Q: What does B3PW91 give for In5AlAs2Sb4 (P3m1) (+2% biaxial strain in the (0001) plane, other dimensions held)?
A: The calculated electronic band gap is 0.42 eV.

Task: estimate the HSE12 result for Cs$_{2}$Ba$_{2}$AsSb (P4mm) (external pressure of 0.5 GPa).
Answer: calculated electronic band gap 1.78 eV

Task: estimate the vdW-DF-C09 result for ZnC$_{2}$N$_{2}$S$_{2}$ (C2/m).
Answer: calculated electronic band gap 3.27 eV

Task: estimate the HISS result for Si$_{5}$C$_{3}$Ge$_{2}$ (I-4m2) ((001) in-plane biaxial strain of -1.6%).
Answer: calculated electronic band gap 0.00 eV